First-principles data

As2SeTe2 (No. 166), sheet, layer number N = 1
functional: rVV10
calculated band gap: 0.73 eV
lab value: bulk As2SeTe2 (amorphous): optical gap = 0.83 eV (298 K, glass; edge at 15% transmission, 0.178 cm thick (absorption about 8 cm-1), optical transmission)

HfScSn (No. 129)
functional: HISS
calculated band gap: 0.00 eV

hexagonal SnTi3(10-10) surface, 15.2 Å slab
functional: HSEsol
calculated band gap: 0.00 eV

Hf2N4NbV (No. 8)
functional: HSE06 hybrid DFT
calculated band gap: 0.00 eV

Si2Te (Cmcm)
functional: HSE06 hybrid DFT
calculated band gap: 0.00 eV

Au2La3 (No. 69)
functional: DFT (PBEsol)
calculated band gap: 0.00 eV

AlScTiZr(100) surface (No. 129), 8.3 Å slab
functional: HSE06 hybrid DFT
calculated band gap: 0.00 eV

AgRb2S4Ta(010) surface (No. 70), 6.8 Å slab
functional: HSEsol
calculated band gap: 3.32 eV

Mn2Fe4MgZnN2 (I4/mmm)
functional: optB86b-vdW+SOC
calculated band gap: 0.00 eV

Zr3NbN3 (Cmcm), (001) surface, 6.9 Å film
functional: DFT (PBEsol)
calculated band gap: 0.00 eV

Rh4Sc5Zr(110) surface (No. 123), 9.0 Å slab
functional: r2SCAN meta-GGA
calculated band gap: 0.00 eV

CoHfSi(010) surface (No. 62), 3.8 Å slab
functional: r2SCAN meta-GGA
calculated band gap: 0.00 eV